1. am-Ga2O3, O atom (bonded to 3 Ga at 1.90 to 1.95 Å), defect-free, melt-quenched sample 3: DFT (r2SCAN) (remark: such values missed their lab check; a learned potential made the glass) oxygen-17 quadrupolar coupling C_Q 5.69 MHz, quadrupole asymmetry parameter η 0.68
2. the aqueous equilibrium [HfCl(OH)(H2O)6]²⁺ + Cl⁻ + H⁺ ⇌ [HfCl2(H2O)5]²⁺ + 2 H2O: ωB97M-V/SMD//B3LYP-D4 with 12 explicit outer waters (remark: not checked against measurements, and ωB97M-V/SMD's mean absolute error on binding constants is 1.8 log units) log K at 25 °C -1.1, standard Gibbs free energy change for the reaction at 25 °C 6.4 kJ mol⁻¹
3. SiC (#186), stacking fault with Zhdanov notation (4,3) on (0001), 6H, Zhdanov sequence towards the Si face, periodic images of the fault 48 Å apart: HSE06 on r²SCAN geometries computed decrease in band gap 0.179 eV, valence band maximum relative to that of the perfect crystal 0.001 eV, conduction-band-edge shift with respect to the defect-free crystal, ΔE_CBM -0.178 eV, computed reference band gap, defect-free bulk 2.913 eV
4. HfO2 (#29), hafnium vacancy (V_Hf), spin magnetic moments of 0 and 1 μB in charge states -2 and -3, respectively, metastable in charge state -2: HISS (remark: one charge is never the lowest (negative U)) configuration coordinate displacement ΔQ for the -2/-3 transition 8.04 amu^½ Å, maximum atomic displacement between charge states -2 and -3 0.95 angstrom
5. one Ca atom on free-standing monolayer h-BN with a single B vacancy: HSE06+rVV10 on r²SCAN+rVV10 geometries (remark: the same calculation in r2SCAN+rVV10 missed its lab check) adsorption energy at the most stable site, relative to the isolated atom (positive = bound) 7.05 eV, transition-state energy for penetration relative to the free atom -3.56 eV, energy of the most strongly bound site measured from the adatom state on the pristine sheet -6.83 eV, ETS for penetration vs. adatom on the pristine sheet -3.34 eV
6. amorphous GaZnO_x (Ga/Zn = 1/1), Ga atom (neighbours O at 1.82, 1.84, 1.85 and 1.89 Å; nearest metal Ga at 3.10 Å; 4.08 Å from the defect) at interstitial H (charge 0; as H on metal; nearest metals Zn at 1.7 Å, Zn at 1.9 Å, Ga at 3.1 Å, Zn at 3.4 Å and Ga at 3.6 Å): LAK on r²SCAN geometries (remark: a learned potential made the glass; the structure isn't a minimum in HSE06; this form is never the stable one in HSE06) s-orbital spin population in the atom's PAW sphere -0.001 electrons, p component of the local spin magnetization in the PAW sphere 0.000 electrons, on-site d spin population (PAW sphere) 0.001 electrons
7. CuAl2 (#140), V_Cu–C complex, C with 5 Al neighbors, incl. vacancy formation, μ_C from diamond, μ_Cu from pure Cu: r²SCAN+rVV10 on rescaled r²SCAN geometries (remark: not checked against measurements) solution energy without ZPE correction 1.92 eV
8. alpha-GaN, substitutional zirconium impurity at the gallium site (Zr_Ga), defect charge of +1: DFT (r2SCAN) Zr-N bond length (3 nearest N atoms) 2.05 angstrom, spring constant along the Zr–N axis for each of the 3 nearest N atoms 13.7 eV/Å², 4th shortest Zr–N interatomic distance 2.06 angstrom, Zr–N stretching force constant for the 4th nearest N atom 12.5 eV/Å²